Calculated properties

an isolated pair of neutral B and Sc atoms (lowest electronic state found, relative to the separate atoms) was studied in scalar-relativistic ωB97M-V (remark: not checked against measurements), where its interaction energy at a separation of 1.4 Å equals 2.547 eV, its interaction energy at a separation of 1.5 Å equals 1.251 eV, its interaction energy at a separation of 1.6 Å equals 0.391 eV and its interaction energy at a separation of 1.8 Å equals -0.979 eV.